DFT results

Calculations on MgLu2O4 in I4/mmm with AM05 yield an effective mass of electrons of 0.49 m_e.
With MACE-MPA-0 (machine-learned potential), we obtain for SrYPd4C4 in F222 an E_form of 0.37 eV per atom.
With r2SCAN meta-GGA, we obtain for CoNiAl5 in Cm a calculated band gap of 0.00 eV.
With DFT (PBE), we obtain for MgBiSbSe4 in C2/m (remark: doubtful: the differences between the cells may be largely numerical noise or rounding) an effective mass of electrons of 0.28 m_e.
Calculations on WMoS2Se2 in Cm (+1.5% biaxial strain parallel to (100)) with PET-OMAD-S+D3(BJ) (machine-learned potential) yield an energy difference ΔE with respect to the unstrained lattice of 6.631 meV/atom and a half-trace of the in-plane stress tensor (compression negative) of 3.939 GPa.
With PBE+U, we obtain for PbMn3SnO9 in Cc a magnetic moment of 0.50 μ_B/atom.
With DFT-LDA, we obtain for Mn2PtZn in P4mm (remark: not the ground state; doubtful: it includes the strain energy of another functional's geometry) an E_form of 0.16 eV per atom.
Calculations on CoRu2Si6 in P-3m1 with SevenNet-l3i5 (machine-learned potential) yield an E_form of -0.41 eV per atom.
With MS2, we obtain for AgNiCu2 in P4mm (in the CoNiCu2 lattice) (remark: doubtful) a DOS near EF (about ±0.2 eV) of 0.421 states/eV per atom.
Calculations on AuNiO2 in P-4m2 with DFT (PBEsol) yield a mean atomic volume of 11.8 Å3/atom.
Calculations on AgCuAl in P3m1 (at 9 GPa) with EAM (force field) yield a mean atomic volume of 14.3 Å3/atom.
With HSE06 hybrid DFT, we obtain for 2H-SiC a calculated band gap of 3.30 eV. Measurements on it find a band gap of 3.3 eV (2H).
Calculations on Si2CGe in P3m1 (under uniaxial strain of -3.6% in the [0001] direction, other dimensions fixed) with DFT (PBEsol) yield a DOS near EF (about ±0.2 eV) of 0.241 states/eV per atom, an average Fermi velocity of 5.443 10⁵ m/s, an energy difference ΔE with respect to the unstrained lattice of 18.18 meV/atom and a uniaxial stress (tension positive) of -11.11 GPa.
Calculations on β-K2Hg3Sn2S8 with DFT (PBEsol) yield a calculated density of 4.729 g/cm3, a mean nearest-neighbor separation of 2.492 angstrom, a lattice parameter along the a axis of 9.869 angstrom, a unit-cell parameter b of 8.506 angstrom, a c-axis length of 9.840 angstrom and a cell angle beta (conventional cell) of 93.50 degrees. In experiments on K2Hg3Sn2S8 (α, orthorhombic), the density is 4.816 g/cm³ (calculated from X-ray cell).
Calculations on LiInTe2 in R3m with AM05 yield a mean atomic volume of 32.8 Å3/atom.
With DFT-LDA, we obtain for Mg2NCl in R-3m (+1.5% shear deformation between [11-20] and [1-100]) (remark: doubtful) a harmonic mean of the directional hole effective masses of 0.696 m_e.